Calculated properties

HfMgB4 (P6/mmm) (2 + 2 superlattice) was studied in HSE12s, where its density of states within about 0.4 eV of the Fermi level equals 0.117 states/eV per atom.

Within HSE06, orthorhombic Ba1 Li2 Se2 Sn1 Te2 (Fmm2, No. 42) is found to have a calculated band gap of 1.80 eV.

Within r2SCAN+D3(BJ)-ATM, hexagonal Cu1 Sn1 Sr1 (P63/mmc, No. 194) is found to have a density of states within about 0.2 eV of the Fermi level of 0.826 states/eV per atom.

TaWMo4 (Cmmm) was studied in r2SCAN+SOC, where its formation energy equals -0.10 eV per atom.